Calculated properties

crystal, symmetry, case, method, minimum Cu–C interatomic distance in charge state -2 [Å], off-center displacement of Cu (charge state -2) [Å]
3C-SiC, F-43m, Cu on Si's site, hybrid DFT (HSE06), 2.01, 0.01